Formula	System	Functional	Remark	Infrared intensity (per cell, field normal to the surface) [km/mol]
SiO<sub>2</sub>(101) (α-cristobalite, 4.9 single silanols/nm²)	band of the O-H stretch of hydrogen-bonded OH bonded to Si (one mode per cell) at the reacting site after the step O-HfCl2(OH)* + H2O → O-HfCl(OH)2* + HCl (earlier: HfCl4 binds at O-H and loses Cl as HCl, then H2O replaces the grafted group's Cl with OH, releasing HCl), 1.6 nm² cell	rev-vdW-DF2	not checked against measurements; the product may have lower forms	270
otherwise clean Si(001)-2×1, with its top layer of Ge	band of the bend of SiH bonded to two Ge and Si (one mode per cell) at the reacting site after the step SiH2* → SiH* + H* (bridging neighbouring atoms of two dimers in one row (Ge and Ge)), 2.4 nm² cell	rev-vdW-DF2	not checked against measurements; the product may have lower forms	0.0
(10-10) face of beta-Si<sub>3</sub>N<sub>4</sub> carrying 4.5 NH<sub>2</sub> sites and 4.5 NH sites per nm²	band of the symmetric N-H stretch of hydrogen-bonded NH2 bonded to Si (4 modes per cell) at the reacting site before the step N-H* + Hf(NMe2)4 → N-Hf(NMe2)3* + HNMe2, 1.3 nm² cell	PBEsol	not checked against measurements	8.8